DFT results

As1 In5 P4 (R3m)
functional: GGA-PBEsol
remark: doubtful: it includes the strain energy of another functional's geometry
formation energy per atom: -0.19 eV per atom

(100)-oriented Bi1 In1 Ni2 surface (Pmn21), 8.0 Å film
functional: r²SCAN
DOS within ~0.2 eV of EF: 0.592 states/eV per atom

MnFe3 (P4/mmm)
functional: r²SCAN
net magnetization: 2.08 Bohr magnetons per atom

(010)-oriented O4 Si1 Sn1 surface (Cmmm), 6.4 Å film
functional: LAK
calculated smallest direct gap: 2.505 eV